{"formula": "SbB3O6", "sg": "C2, No. 5", "case": "calculated at 300 K", "xc": "DFT-r2SCAN", "50% thermal conductivity accumulation frequency at 100 nm grain size [1/cm]": 81, "90% thermal conductivity accumulation frequency at 100 nm grain size [1/cm]": 558}
{"formula": "BaCaFeN2", "sg": "C2/m, No. 12", "case": "calculated at 600 K", "xc": "DFT-r2SCAN", "lattice thermal conductivity [W/(m K)]": 3.0, "κ_lat without phonon-isotope scattering [W/(m K)]": 3.0, "lattice thermal conductivity including grain-boundary scattering (100 nm grains) [W/(m K)]": 2.0, "phononic thermal diffusivity [mm²/s]": 1.5, "isochoric volumetric heat capacity [MJ/(m³ K)]": 2.01, "heat-capacity-weighted relative anharmonic linewidth (% of phonon frequency)": 4.5}
{"formula": "HgCdSeS", "sg": "R3m, No. 160", "case": "free carriers (electrons)", "xc": "r2SCAN + spin-orbit coupling", "remark": "The undoped crystal's own electrons and holes change the coefficient by 10 μV/K or more up to 10¹⁸ per cm³ at 600 K and up to 10¹⁹ at 900 K, and the second set's often at heavier doping and lower temperature too. Those values hang on the gap, and on giving electrons and holes the same relaxation time. r2SCAN usually makes a gap too narrow. HSE06 gives these bands a gap of 0.58 eV", "S at carrier concentration 1e+18 cm⁻³ and T = 900 K [μV K⁻¹]": -104, "S at carrier concentration 1e+19 cm⁻³ and T = 900 K [μV K⁻¹]": -113}
{"formula": "CaNiGe", "sg": "P4/nmm, No. 129", "xc": "DFT-r2SCAN", "Drude plasma energy [eV]": 4.2, "square root of the mean-square Fermi velocity [×10⁶ m/s]": 0.43, "total DOS at the Fermi level (both spins) [per eV per atom]": 0.72, "electron–phonon coupling constant λ": 0.51, "transport e-ph coupling strength (λtr)": 0.56, "median phonon energy weighted by α_tr²F(ω)/ω [meV]": 11}
{"formula": "Mg3MnTe4", "sg": "P-4m2, No. 115", "xc": "r2SCAN+rVV10 and PBEsol+U", "highest polar longitudinal optical phonon frequency [1/cm]": 291}
{"formula": "LuBi2O4I", "sg": "P4/mmm, No. 123", "case": "free carriers (electrons)", "xc": "r2SCAN + spin-orbit coupling", "S at carrier concentration 1e+18 cm⁻³ and T = 900 K [μV K⁻¹]": -476, "S at carrier concentration 1e+19 cm⁻³ and T = 900 K [μV K⁻¹]": -282, "S at carrier concentration 1e+20 cm⁻³ and T = 900 K [μV K⁻¹]": -112}
{"formula": "spinel Co2MnS4", "case": "calculated at 600 K", "xc": "DFT-r2SCAN", "cubic anharmonicity of the forces at classical thermal amplitudes as a percentage of the harmonic term": 22, "four-phonon percentage of the total scattering rate of heat-carrying phonons": 7, "percentage contribution of tunneling to thermal conductivity": 4}
{"formula": "β-distrontium silicate", "case": "positive charge carriers (holes)", "xc": "r2SCAN + spin-orbit coupling", "remark": "The holes are so heavy that they may hop rather than move in bands, which the calculation assumes", "S at carrier concentration 1e+18 cm⁻³ and T = 600 K [μV K⁻¹]": 791, "S at carrier concentration 1e+19 cm⁻³ and T = 600 K [μV K⁻¹]": 593, "S at carrier concentration 1e+20 cm⁻³ and T = 600 K [μV K⁻¹]": 395, "S at carrier concentration 1e+21 cm⁻³ and T = 600 K [μV K⁻¹]": 201}
{"formula": "Ra3TiS5", "sg": "I4/mcm, No. 140", "case": "calculated at 300 K", "xc": "r2SCAN+rVV10", "lattice thermal conductivity [W/(m K)]": 0.91, "κ_lat without phonon-isotope scattering [W/(m K)]": 0.91, "lattice thermal conductivity including grain-boundary scattering (100 nm grains) [W/(m K)]": 0.74, "phononic thermal diffusivity [mm²/s]": 0.69, "isochoric volumetric heat capacity [MJ/(m³ K)]": 1.31, "heat-capacity-weighted relative anharmonic linewidth (% of phonon frequency)": 4.2}
{"formula": "Co2VSi", "sg": "Fm-3m, No. 225", "xc": "DFT-r2SCAN", "mean CLTE (100 K) [ppm/K]": 3.8, "mean CLTE (200 K) [ppm/K]": 7.3, "mean CLTE (300 K) [ppm/K]": 8.4, "mean CLTE (400 K) [ppm/K]": 8.9, "mean CLTE (500 K) [ppm/K]": 9.2, "mean CLTE (700 K) [ppm/K]": 9.4}
{"formula": "Li4As2O7 (lithium diarsenate)", "sg": "P-1, No. 2", "case": "free carriers (electrons)", "xc": "HSE06 + spin-orbit coupling", "S at carrier concentration 1e+18 cm⁻³ and T = 600 K [μV K⁻¹]": -518, "S at carrier concentration 1e+19 cm⁻³ and T = 600 K [μV K⁻¹]": -322, "S at carrier concentration 1e+20 cm⁻³ and T = 600 K [μV K⁻¹]": -143}
{"formula": "Ag2CdGeO4", "sg": "I-4", "xc": "DFT-r2SCAN", "shortest Ge–O distance [Å]": 1.76, "shortest Cd–O distance [Å]": 2.20, "shortest Ag–O distance [Å]": 2.35}